Simulation summary

1. a single Ni adatom at a B step (with a triangular microfacet) of Pd(111): DFT-PBEsol distance to the nearest Pd atom (at the step's foot) 2.37 Å, Bader charge (at the step's foot) 0.27 e, magnitude of its Hirshfeld spin moment (at the step's foot) 0.95 μB